crystal & space group & case & functional & remark & result \\
\hline
gas-phase dissociative electron attachment e⁻ + SiH3(OiPr) → SiH2(OiPr)⁻ + H & - & - & r2SCAN-D4//ωB97X-D3(BJ) & not checked against measurements & thermodynamic energy threshold E$_{thr}$ at 0 K 2.56 eV \\
boron at the coincidence-lattice interface of copper (111) with the (0001) face of β-phase Si$_3$N$_4$ & - & Γ = 1/0.50 atoms/nm², 9:1 interface supercell, twisted by 0°, Si$_3$N$_4$ lattice strained -0.3% and -0.3% & RPBE & the same calculation in r2SCAN missed its lab check; an idealized interface, with no sites tried inside the Si3N4; the fracture surfaces are metastable; the conductor would break within itself first; includes a transfer of charge that parted faces wouldn't have & change in ideal work of separation per segregant atom, Rice-Wang thermodynamic model, segregant on the Si$_3$N$_4$ fracture surface (negative if embrittling) -1.04 eV \\
vdW trilayer of MoS$_2$ (AbA, bottom), MoS$_2$ (CaC, middle) and WS$_2$ (AcA, top) & - & stacking sequence read from the bottom up, capital letters denote anions, lattice-matched by strain & rev-vdW-DF2 with spin-orbit coupling & not checked against measurements & contribution of layer 2 from the bottom to the conduction band minimum 63 %; contribution of layer 3 from the bottom to the conduction band minimum 11 % \\
rutile-type TiO$_2$ & - & (100) film at +2% biaxial strain, space group Pnn2, the ideal rutile cell's axes & GGA-PBEsol & not checked against measurements & a-axis lattice constant 4.495 Å; cell parameter along the b axis 4.685 Å; c lattice parameter 2.998 Å; V/Z 31.57 Å3 \\
one V atom on unsupported monolayer h-BN with one missing N atom & - & - & HSE06+rVV10 on r2SCAN+rVV10 geometries & the same calculation in r2SCAN+rVV10 missed its lab check; a lower state that displaces an atom of the sheet isn't counted & E$_{ads}$ at the most favorable site, referenced to the isolated atom, positive for binding 2.40 eV; most favourable site energy, adatom on the perfect sheet taken as zero -1.85 eV \\
the reaction Si3H8* + Br* → SiH3SiH2SiH2* + HBr* on Si-terminated Mo3Si(110) & - & - & harmonic transition-state theory on RPBE//rev-vdW-DF2 & an adsorbate has partly split & 300 °C reverse rate constant per site at unit coverages, log10(k/s⁻¹) 8.9 \\
formation of the C$_2$H$_4$⁺/GaH$_3$⁻ ion pair in electron collisions with free GaH$_3$(C$_2$H$_4$) molecules & - & - & PBE0-D3(BJ)//ωB97X-D3(BJ) & not checked against measurements & thermodynamic energy threshold E$_{thr}$ at 0 K 10.24 eV \\
Cu & Fm-3m & He trapped at a vacancy, He next to 12 Cu, including the vacancy's formation, He taken from He gas & PBEsol on rescaled r2SCAN geometries & not checked against measurements & E$_{sol}$ (no ZPE) 2.79 eV; zero-point-corrected dissolution energy (zero-point term from r²SCAN) 2.86 eV \\
amorphous In$_2$O$_3$ & - & O atom (bonded to 4 In; 3.05 Å from the defect) at an O vacancy holding two H (charge 0; as two H on metals; the missing O was bonded to 4 In; nearest metals In at 2.0 Å, In at 2.2 Å, In at 2.3 Å, In at 2.6 Å and In at 3.7 Å) & r²SCAN & not checked against measurements; a learned potential made the glass; with the core hole its sign may differ & O 1s XPS binding energy shift (initial-state approximation) referenced to the mean of all O sites in the defect-free film 0.30 eV; O 1s binding energy shift in the initial-state approximation, relative to the same atom without the defect 0.10 eV \\
InP & F-43m & Sc on In's site at the intrinsic stacking fault on (111), charge 0, relative to its site in the bulk & HSE06 on r2SCAN geometries (VASP) & not checked against measurements & segregation energy in a hexagonally stacked layer 0.4 Å from the fault centre towards the cation face -0.053 eV; segregation energy E$_{seg}$ (negative if favourable) in locally hexagonal stacking, 3.0 Å from the fault centre on the anion-face side -0.035 eV \\
cubic nickel monoaluminide & Pm$\bar{3}$m, no. 221 & randomly distributed H interstitials, c = 2.8/100 per lattice site & LDA on PBEsol geometries & - & DOS at E$_F$ 0.35 states/(eV atom) \\
amorphous oxide of In and Zn in the atomic ratio 1:3 & - & Zn atom (neighbours O at 1.93, 2.04, 2.12 and 2.15 Å; H at 1.77 Å; nearest metal Zn at 2.66 Å; 1.77 Å from the defect) at interstitial H (charge -1; as H on metal; nearest metals Zn at 1.8 Å, Zn at 1.9 Å, In at 2.1 Å, Zn at 2.9 Å and Zn at 3.0 Å) & r²SCAN & such values missed their lab check; a learned potential made the glass; usually not the lowest form at this charge; the sign means little, as η is near 1 & ⁶⁷Zn NMR quadrupolar coupling parameter C_Q 7.3 MHz; asymmetry η$_Q$ of the quadrupole coupling tensor 0.97 \\
Ta(CH$_3$O)$_2$(a) + H(a) → Ta(CH$_3$O)(a) + CH$_3$OH(a) on TaSi$_2$(10$\bar{1}$2) (Si-terminated) & - & - & rev-vdW-DF2 & this method puts whole depositions too far uphill & surface reaction energy ΔE, each adsorbate in its own cell 0.99 eV \\
MgCu2-type Al$_2$Sc & - & - & r²SCAN & not checked against measurements & resistivity–mean free path product, constant-λ approximation 13.8 ×10⁻¹⁶ Ω m² \\
SiC & P63mc & slip by 1/3[2-1-10] on (0001), in the shuffle set & HSE06 on r2SCAN geometries & not checked against measurements & unstable SFE with both in-plane and out-of-plane relaxation 4040 mJ/m² \\
O-vacancy defect with NH added, near the a-Al$_2$O$_3$/a-InGaZnO$_4$ heterointerface & - & 1.5 Å deep in a-InGaZnO$_4$, measured from interface 1 & HSE & one site in one model; the carrier is trapped on other atoms nearby; not checked against measurements & dissociation energy into the defect plus a free NH radical (positive if bound), charge +1 conserved 3.09 eV; dissociation energy into the defect plus a free NH radical (positive if bound), charge 0 conserved 4.58 eV \\